Formula	Symmetry	Functional	Result
VW2	Fmmm, orthorhombic	DFT-r2SCAN	real part of the dielectric function at 633 nm -1.9; imaginary part of the relative permittivity at 633 nm 25
double perovskite Ba2YIrO6	-	DFT-r2SCAN	saturation magnetisation μ_0M_s 0.16 T; P(EF) -100 %
Cs2AgYbBr6	Fm-3m, cubic	r2SCAN+rVV10	Fermi-level density of states g(EF) in the presence of SOC 0.30 per eV per atom
Cs2TlF6	Fm-3m	DFT-r2SCAN	Tl 6s partial density of states at the Fermi level per eV per Tl atom 0.00; Tl 6p partial density of states at the Fermi level per eV per Tl atom 0.002; F 2p partial density of states at the Fermi level per eV per F atom 1.12